Simulation summary

Crystal; Symmetry; Theory; Remark; Enthalpy of mixing ΔH_mix from the P21/m end members Sr2GaGeN and Sr2GaSiN [meV/atom]
ordered Sr2GaSi0.5Ge0.5N; Pm; PBEsol+D3(BJ); doubtful: it includes the strain energy of another functional's geometry; 0.021